formula	method	remark	result
orthorhombic CaSnO$_{3}$(001)/rhombohedral BaTiO$_{3}$(11$\bar{2}$0) interface	r2SCAN+rVV10	-	work per unit area to separate the interface into two free surfaces 2.78 J m⁻²; shortest nearest-neighbor distance across the interface 2.04 angstrom; interface dipole (ID) 0.434 eV
cubic ZnSe(110)/orthorhombic Al$_{2}$TiO$_{5}$(010) interface	r2SCAN+rVV10	-	work per unit area to separate the interface into two free surfaces 0.364 J m⁻²; shortest nearest-neighbor distance across the interface 2.07 angstrom; interface dipole (ID) -0.248 eV
Fm-3m NbC(100) on F-43m BAs(100)	r2SCAN+rVV10 with HSE06 band edges	this method failed a lab check: a barrier's change between two metals on one substrate	n-type Schottky barrier 1.47 eV; p-type Schottky barrier 0.281 eV
cubic KI(100)/cubic RbI(100) interface, fit 2	r2SCAN+rVV10	-	work per unit area to separate the interface into two free surfaces 0.147 J m⁻²; shortest nearest-neighbor distance across the interface 3.83 angstrom; interface dipole (ID) 0.170 eV
Fm-3m BaO(100) on Cmc21 SrBi2Ta2O9(100)	r2SCAN+rVV10	-	shortest nearest-neighbor distance across the interface 2.18 angstrom
tetragonal MoO$_{2}$(101)/cubic BaF$_{2}$(111) interface	r2SCAN+rVV10	this method failed a lab check: work of separation	work per unit area to separate the interface into two free surfaces 0.981 J m⁻²
Mg$_{3}$Ca electrode on Al$_{2}$O$_{3}$	r2SCAN with HSE06 band edges	a learned potential made the glass; doubtful	p-type Schottky barrier 5.04 eV
orthorhombic ZrSi(010)/cubic SrO(100) interface	r2SCAN+rVV10	-	shortest nearest-neighbor distance across the interface 2.97 angstrom; interface dipole (ID) 1.75 eV
cubic Xe(111)/trigonal CaMg$_{2}$As$_{2}$(0001)	r2SCAN+rVV10 with HSE06 band edges	-	valence band offset (Xe relative to CaMg$_{2}$As$_{2}$) -4.88 eV; conduction band offset (Xe relative to CaMg$_{2}$As$_{2}$) 0.251 eV
cubic Al(100)/tetragonal Ba$_{2}$SnO$_{4}$(001) interface, fit 2	r2SCAN+rVV10	-	shortest nearest-neighbor distance across the interface 1.88 angstrom; interface dipole (ID) 4.04 eV
tetragonal BaTiO$_{3}$(100)/monoclinic Ca$_{3}$WO$_{6}$(001)	r2SCAN+rVV10 with HSE06 band edges	-	valence band offset (BaTiO$_{3}$ relative to Ca$_{3}$WO$_{6}$) 0.636 eV; conduction band offset (BaTiO$_{3}$ relative to Ca$_{3}$WO$_{6}$) -0.699 eV
interface between Ni(001) and ZnGa$_{2}$O$_{4}$(001) (spinel structure)	r2SCAN+rVV10	this method failed a lab check: a work of adhesion's change between two substrates	reversible work per unit area to separate the interface into two free surfaces 1.62 J m⁻²; W$_{ad}$ (capped at 2γ_metal) 1.62 J m⁻²; wetting angle 116 deg